First-principles data

According to DD-PBE0 on HSE06 geometries, a Mo substitutional in diamond cubic Si in Fd-3m, no. 227 (charge 0, spin 1, about Td symmetry, nucleus: Si with 3 Si at 2.35 Å and 1 Mo at 2.45 Å, 2.45 Å from the atom with the most spin, mean of 4 alike) (remark: the isotropic part lacks core polarization) has a Fermi-contact hyperfine coupling a for silicon-29 of 30.2 MHz and an anisotropic HF interaction constant b for ²⁹Si (defined by A∥ = a + 2b) of 1.35 MHz.